First-principles data

crystal, method, remark, ΔHr(T = 298 K) [kJ/mol]
gas-phase reaction SiCl3N(C(CH3)(NCH(CH3)2))(CH(CH3)2) → CH3CH(CH3)NC(CH3)NC(CH3)CH3 + SiHCl3, ωB97M-V//PBE0-D3(BJ), not checked against measurements, 170.5